DFT results

[DFT (r2SCAN)] rock salt AgF (remark: doubtful): mean density of states in a window of roughly ±0.2 eV centred on EF = 0.084 states/eV per atom
[DFT-PBE] CuIr in P-6m2 (remark: doubtful): mean density of states in a window of roughly ±0.2 eV centred on EF = 1.285 states/eV per atom, Drude plasma energy ħω_p along the c axis = 4.111 eV
[DFT (r2SCAN)] CrMoO6 in P4/mmm: mean density of states in a window of roughly ±0.2 eV centred on EF = 0.431 states/eV per atom
[DFT-PBEsol] CsCl-type YRh, -1.5% axial strain in the [001] direction: mean density of states in a window of roughly ±0.2 eV centred on EF = 0.505 states/eV per atom, E_strained − E_unstrained = 0.150 meV per atom, uniaxial stress σ (positive in tension) = -0.773 GPa
[DFT-PBE] TiTaCN in R3m, no. 160, using the TiWCN cell parameters: mean density of states in a window of roughly ±0.2 eV centred on EF = 0.324 states/eV per atom, average vF = 6.852 10⁵ m/s
[rev-vdW-DF2] TaMoSe3Te in P3m1, no. 156, -1.5% axial strain in the [1-100] direction: mean density of states in a window of roughly ±0.2 eV centred on EF = 0.634 states/eV per atom, E_strained − E_unstrained = 2.054 meV per atom, uniaxial stress σ (positive in tension) = -1.682 GPa
[DFT-PBE] hexagonal close-packed Nb: mean density of states in a window of roughly ±0.2 eV centred on EF = 1.336 states/eV per atom, average vF = 5.063 10⁵ m/s
[rVV10+SOC] ThAu in Cmcm: mean density of states in a window of roughly ±0.2 eV centred on EF = 1.087 states/eV per atom, average vF = 2.949 10⁵ m/s
[DFT (LDA)] TaMoN in P4/nmm: mean density of states in a window of roughly ±0.2 eV centred on EF = 0.264 states/eV per atom
[LAK] ordered PdGe0.5Si0.5 in P21/m, no. 11, +1.5% axial strain in the [010] direction: mean density of states in a window of roughly ±0.2 eV centred on EF = 0.251 states/eV per atom
[rSCAN] GeGa2Te4 in R-3m, no. 166, pressure: 4.5 GPa: mean density of states in a window of roughly ±0.2 eV centred on EF = 0.437 states/eV per atom
[DFT (r2SCAN)] hcp Ag in P63/mmc, no. 194, (10-10) plane strained biaxially by +2.4%: mean density of states in a window of roughly ±0.2 eV centred on EF = 0.273 states/eV per atom, average vF = 14.16 10⁵ m/s, ⟨σ∥⟩ (tension positive) = 2.924 GPa
[PW91] Zn3As2 in Pn-3m, no. 224, using the Zn3P2 cell parameters (remark: doubtful): mean density of states in a window of roughly ±0.2 eV centred on EF = 0.131 states/eV per atom
[DFT-PBE] Nb3Ga in Pm-3m, no. 221 (remark: doubtful: the k-mesh, or the interpolation on it, may be too coarse): mean density of states in a window of roughly ±0.2 eV centred on EF = 1.167 states/eV per atom, average vF = 3.292 10⁵ m/s
[PBE+D3(BJ)] WVS2Se2 in P3m1, no. 156, (0001) plane strained biaxially by +1%: mean density of states in a window of roughly ±0.2 eV centred on EF = 0.295 states/eV per atom, spin polarization near the Fermi level = -43.90 %, maximum site-projected spin moment = 0.746 Bohr magnetons, E_strained − E_unstrained = 2.548 meV per atom, ⟨σ∥⟩ (tension positive) = 2.283 GPa
[DFT-PBE] NiO, nanosheet, both in-plane lattice constants changed by +1.5%: mean density of states in a window of roughly ±0.2 eV centred on EF = 0.658 states/eV per atom, spin polarization near the Fermi level = -43.12 %, maximum site-projected spin moment = 0.897 Bohr magnetons